Computed values

dissociation of adsorbed SiCl₄ into SiCl₃* and Cl* on Si-terminated Mo₅Si₃(110) by harmonic transition-state theory on RPBE//rev-vdW-DF2 (remark: the reactant is unbound in this method, so this means little) -> base-10 logarithm of the forward reaction rate constant in s⁻¹ at 200 °C 3.2, base-10 logarithm of the forward reaction rate constant in s⁻¹ at 300 °C 4.8, base-10 logarithm of the forward reaction rate constant in s⁻¹ at 400 °C 5.9
uncovered (111) face of copper, O atom (bonded to H and C) of intact adsorbed acetic acid, adsorbed at a surface density of 1.14 × 10¹⁴ per cm² by PBEsol ΔSCF on r²SCAN+rVV10 geometries -> binding energy Eb of the oxygen 1s level with respect to the Fermi energy after calibration to one experimental line 533.43 eV
adatom of aluminum on the Al–Ru-terminated (110) facet of RuAl in the CsCl structure, ideal, unreconstructed surface by RPBE (remark: not checked against measurements; uses lower magnetic states in which it wasn't relaxed) -> effective formation energy at 300 °C relative to the stoichiometric bulk crystal 0.39 eV
gas-phase reaction InCl3(OH2) → InCl3 + H2O by a collision-limit estimate on ωB97M-V//PBE0-D3(BJ) (remark: not checked against measurements) -> upper-bound log10 k(p→∞) at 200 °C, with k in s⁻¹ 7.6, upper-bound log10 k(p→∞) at 300 °C, with k in s⁻¹ 9.1, upper-bound log10 k(p→∞) at 400 °C, with k in s⁻¹ 10.2
GaN (space group P6₃mc), wurtzite, uniaxial tension along [101̄0], all other stress components relaxed by r2SCAN meta-GGA -> dilatation at 1% applied strain in tension 0.5 %, dilatation at 2.5% applied strain in tension 1.3 %, dilatation at 5% applied strain in tension 2.6 %, dilatation at 7.5% applied strain in tension 4.0 %, dilatation at 10% applied strain in tension 5.5 %, dilatation at 12.5% applied strain in tension 7.1 %
hydrogen-terminated 4H-SiC(0001) surface, reaction SiH2(g) + H* → SiH3* (insertion in a surface bond) at a surface Si atom, A = 0.98 nm² per surface cell by ωB97M-V//r²SCAN+rVV10 with a CCSD(T) cluster correction (remark: not checked against measurements; a structure isn't fully relaxed) -> energy of reaction, from isolated reactants to product -0.66 eV
cluster of 2 Co atoms on TiN(111) where the next N layer is replaced in full by F, lowest-energy structure found, unreacted with the surface by r²SCAN+rVV10 (remark: this method missed its lab check; rests on an intact structure that is metastable against reacting with the surface; an idealized termination) -> cluster binding energy per atom vs. separated adatoms on the surface (positive = bound) 0.44 eV, adatom detachment energy (one atom, final state an isolated adatom) 0.88 eV, E_bind per atom, free-atom reference (positive = stable) 1.39 eV
the gas-phase reaction ZnEt → Zn + Et by a collision-limit estimate on r²SCAN-D4//PBE0-D3(BJ) (remark: not checked against measurements) -> upper-bound log10 k(p→∞) at 200 °C, with k in s⁻¹ 10.4, upper-bound log10 k(p→∞) at 300 °C, with k in s⁻¹ 11.3, upper-bound log10 k(p→∞) at 400 °C, with k in s⁻¹ 12.0
INT2 for Ga–As cleavage by HCl in the GaAs cluster model GaCl₂(H₂O)-AsH₂ in aqueous solution, 3 further explicit waters, etchant at 1 mol/L, its parts already together, a path on which the metal first binds the new group; at this point: with the bond whole and a new group other than water on the metal by ωB97M-V/SMD//B3LYP-D4 -> Ga-As Wiberg bond order (bond to the leaving group) 0.74, IAO charge on the central Ga atom 0.69 e, IAO-derived partial atomic charge on the As being displaced 0.44 e
interstitial Al in amorphous GeO₂, charge state +1, averaged over cells by DD-PBE0 on r²SCAN geometries (remark: not checked against measurements; a learned potential made the glass; a lower path may be missing) -> overall barrier to travel 10 Å from the most stable position 4.24 eV
isolated Pd⁰–W⁰ atom pair, lowest-energy state found, μ > 0 for W(δ+) polarity by scalar-relativistic r²SCAN -> μ at 1.5 Å separation 0.36 D, μ at 1.6 Å separation 1.52 D, μ at 1.8 Å separation 1.34 D, μ at 2 Å separation 1.10 D, μ at 2.2 Å separation 0.82 D
aqueous SiF2-O in the ring SiF2O(SiH2O), prior to attack on the bond marked by the dash by ωB97M-V/SMD//B3LYP-D4 -> Si-O Wiberg bond order (bond to the leaving group) 0.72, IAO charge on the central Si atom 2.08 e, IAO-derived partial atomic charge on the O being displaced -1.04 e, highest occupied molecular orbital (HOMO) energy -11.884 eV, LUMO level (possibly a diffuse orbital) 0.687 eV
H₂O_ads → OH_ads + H_ads on silicon-terminated tetragonal MoSi₂(112) by rev-vdW-DF2 (remark: this method missed its lab check) -> ETS − EIS, with the adsorbed reactant as initial state 0.40 eV, ETS relative to the gas-phase reactant -0.04 eV
clean (110) facet of Mo, reaction [C4H9S]* + Mo(NMe2)4 → NMe2* + [C4H9S]Mo(NMe2)3 (Mo(NMe2)4 = tetrakis(dimethylamido)molybdenum) at a full inhibitor layer of butanethiol (bound by BuSH → C4H9S* + ½ H2; 5.9 per nm²), less one molecule per cell,, A = 1.54 nm² per cell by rev-vdW-DF2//r²SCAN+rVV10 (remark: not checked against measurements; from a constrained structure, not a true saddle; its electronic state is in doubt) -> TS energy relative to separated reactants 6.31 eV, activation barrier from the adsorbed state 6.85 eV
gas-phase dissociative ionization e⁻ + MoCl2(PMe3) → MoCl(PMe3)⁺ + Cl + 2 e⁻ by PBE0-D3(BJ)//ωB97X-D3(BJ) (remark: not checked against measurements) -> thermochemical threshold Eth(0 K) 10.45 eV
gas-phase dissociation GaH(OEt) → GaH + OEt by PBE0-D3(BJ)//ωB97X-D3(BJ) (remark: not checked against measurements; a structure keeps a stray imaginary mode) -> BDE(0 K) 2.24 eV